According to rSCAN, hcp iron (P6_3/mmc) (remark: not the ground state; doubtful) has an electronic density of states near the Fermi level (within about 0.2 eV) of 1.191 states/eV per atom and a mean carrier speed at the Fermi energy of 3.669 10⁵ m/s. According to GGA-PBE, Ta3NbC4 (Pmm2) (+1.5% uniaxial strain along [001], other dimensions held) has an electronic density of states near the Fermi level (within about 0.2 eV) of 0.864 states/eV per atom, a strain energy per atom of 3.957 meV per atom and a uniaxial tensile stress (negative in compression) of 7.275 GPa.